Computed values

Ag<sub>3</sub>Sc<sub>4</sub>Zr (P4/mmm), neutral silver vacancy (14-fold site), 32-atom cell, chemical potentials of the pure elements | PBEsol | formation enthalpy: 1.5 eV
Cs<sub>2</sub>F<sub>6</sub>NaTi (Fm-3m), neutral titanium self-interstitial, 30-atom cell, chemical potentials of the pure elements | PBEsol | formation enthalpy: 4.1 eV
PtTa (P4/nmm), neutral tantalum-on-platinum antisite defect, 32-atom simulation cell, Pt-rich chemical potentials | r²SCAN | formation enthalpy: 3.7 eV
Al<sub>5</sub>GaNi<sub>6</sub> (Cmmm), neutral aluminum vacancy (site 3 of 3), 36-atom cell, chemical potentials of the pure elements | HSE06 (remark: doubtful: it includes the strain energy of another functional's geometry) | formation enthalpy: 2.9 eV